A neutral interstitial hydrogen atom (H_i) in NiAs-type SnCu (32-atom cell, Cu-rich growth conditions) was studied in MACE-MPA-0 (machine-learned potential), where its ΔEf equals 0.58 eV.
Within r²SCAN, a neutral oxygen monovacancy (V_O) (site 3 of 3) in In4O3Te3 [P1] (calculated in a cell of 30 atoms) (remark: doubtful: the cell's symmetry or starting geometry may have kept it from a lower structure) is found to have an electronic density of states near the Fermi level (within about 0.4 eV) of 0.225 states/eV per atom.
Within PW91, the (010) surface of AgS [C2/c] (4.2 Å film) is found to have a workfunction of 5.40 eV.
Within PBE+D3(BJ), the (11-20) surface plane of AgCuAl3 [P3m1] (8.4 Å thick) is found to have a workfunction of 4.58 eV.